First-principles data

heavily doped Si (Fd-3m) with Ti substituting for 0.781% of the host atoms (3.9×10²⁰ cm⁻³), periodic doping, neutral charge state, lattice vectors held at pristine r2SCAN values, -43m symmetry at the dopant / r²SCAN (remark: not checked against measurements) / average distance from Ti to its nearest neighbors 2.499 Å / Ti off-centering distance 0.00 Å / ⟨dNN⟩ of the replaced atom in the pure host 2.357 Å